Simulation summary

1. In2AlAs3 [C2], Hg substituting for In (site 3 of 3), 12.5% Hg: DFT-PBEsol calculated HOMO-LUMO energy gap ΔEHL 0.000 eV
2. Mn3Fe9CoNi2 [#8]: DFT-r2SCAN net spin moment 2.6 Bohr magnetons per atom
3. (100)-oriented LaCu2P2 surface [#139], film 11.6 angstroms in thickness: r2SCAN+SOC D(E) averaged from about 0.2 eV below to about 0.2 eV above EF 0.262 states/eV per atom
4. CsLiHgTe2 [#119], Zn incorporated on the Li sublattice (ZnLi), 1 of 5 replaced: DFT-PBEsol energy of substitution 2.0 eV
5. FeCo4Al3 [P4/mmm], (110) surface, 4.0 Å film: PBEsol+DMFT largest persistent d-electron local moment in the paramagnet 2.418 Bohr magnetons, maximum instantaneous local moment of a d shell 2.679 Bohr magnetons
6. Ca3Ga5 [#11]: DFT-PBEsol D(E) averaged from about 0.4 eV below to about 0.4 eV above EF 0.329 states/eV per atom
7. AlB2-type NbB2 [#191], F incorporated on the B sublattice (FB), 1 of 16 replaced: optPBE-vdW D(E) averaged from about 0.4 eV below to about 0.4 eV above EF 0.287 states/eV per atom
8. TlInSb4 [P6/mmm], neutral In-on-Tl antisite, 36-atom cell: DFT-r2SCAN (remark: doubtful) D(E) averaged from about 0.4 eV below to about 0.4 eV above EF 0.435 states/eV per atom
9. InGa3P3As [Pm]: GFN1-xTB (tight binding) modulus of rigidity (Hill average) 33.83 GPa, E_VRH 87.24 GPa, ν_VRH 0.289, empirically estimated Vickers hardness 5.109 GPa, polycrystalline longitudinal sound velocity 5.110 km/s, vt (polycrystal) 2.783 km/s
10. A15 Ta3Sn, Mo incorporated on the Sn sublattice (MoSn), 1 of 8 replaced: MACE-MPA-0 (machine-learned potential) energy of substitution 0.6 eV
11. PdAu [#12], neutral Pd-site vacancy (VPd), in the palladium-rich limit, using a cell of 36 atoms: MACE-MPA-0 (machine-learned potential) E_form 1.0 eV
12. V2MoS6 [#12], two-dimensional (2D) nanosheet, 2-layer-thick film: mBEEF work function Φ 6.0 eV